Calculated properties

| crystal | space group | case | method | remark | result |
|---|---|---|---|---|---|
| Heusler VCo₂Si | - | - | DFT-HSE06 | - | electronic density of states near the Fermi level (within about 0.2 eV) 0.294 states/eV per atom; electron spin polarization in an energy window around E_F 99.80 %; highest spin moment of any atom 1.379 μ_B |
| tetragonal Mo₂Mn | I4/mmm, No. 139 | - | DFT (LDA) | not the ground state | electronic density of states near the Fermi level (within about 0.2 eV) 1.278 states/eV per atom; Fermi-surface average of v_F 3.756 10⁵ m/s; electron spin polarization in an energy window around E_F 20.22 %; highest spin moment of any atom 0.440 μ_B |
| Au4Zn2Al | I4/mmm | - | DFT (LDA) | - | electronic density of states near the Fermi level (within about 0.2 eV) 0.293 states/eV per atom |
| orthorhombic Y₄IrS₃ | Cmmm, No. 65 | - | DFT-r2SCAN | - | electronic density of states near the Fermi level (within about 0.2 eV) 0.625 states/eV per atom |
| trigonal IrAgCoCu | P3m1, No. 156 | - | DFT (LDA) | - | electronic density of states near the Fermi level (within about 0.2 eV) 1.039 states/eV per atom; Fermi-surface average of v_F 2.925 10⁵ m/s; electron spin polarization in an energy window around E_F -13.22 %; highest spin moment of any atom 1.491 μ_B |
| cubic MgLa₃Ru | Pm3̄m, No. 221 | +1% biaxial strain in the (001) plane, other dimensions held | DFT-PBEsol | - | electronic density of states near the Fermi level (within about 0.2 eV) 0.950 states/eV per atom; ΔE vs. the undeformed cell 2.145 meV/atom; average in-plane stress (σ_xx + σ_yy)/2 (tensile > 0) 1.078 GPa |
| Y2NiPdSi | Imm2 | - | v2-sregTM | - | electronic density of states near the Fermi level (within about 0.2 eV) 0.728 states/eV per atom |
| Hf3Se4Te2 | C2/m | at 2 GPa | vdW-DF-cx | - | electronic density of states near the Fermi level (within about 0.2 eV) 0.127 states/eV per atom |
| La4PTe2Se | P2/m | - | DFT-r2SCAN | - | electronic density of states near the Fermi level (within about 0.2 eV) 0.454 states/eV per atom; VRH shear modulus G 34.92 GPa; polycrystalline Young's modulus (Hill) 88.63 GPa; Voigt-Reuss-Hill Poisson ratio ν_VRH 0.269; longitudinal sound velocity v_l (polycrystalline) 4.243 km/s; S-wave velocity of the polycrystalline material 2.385 km/s |
| SbGa2NAs2 | Imm2 | - | HSEsol | - | electronic density of states near the Fermi level (within about 0.2 eV) 0.220 states/eV per atom |
| tetragonal Mn₃Ru₃Pt₂Ni₂ | P4mm, No. 99 | on the lattice of Mn3Fe3Pt2Ni2 | DFT-PBEsol | - | electronic density of states near the Fermi level (within about 0.2 eV) 1.159 states/eV per atom; electron spin polarization in an energy window around E_F -8.78 %; highest spin moment of any atom 3.300 μ_B |
| Pd2AgSn | P4/mmm | on the lattice of Pd2CuSn | DFT-HSE06 | - | electronic density of states near the Fermi level (within about 0.2 eV) 0.377 states/eV per atom; Fermi-surface average of v_F 7.265 10⁵ m/s; VRH shear modulus G 58.29 GPa; polycrystalline Young's modulus (Hill) 160.0 GPa; C11 260.1 GPa; C12 172.7 GPa |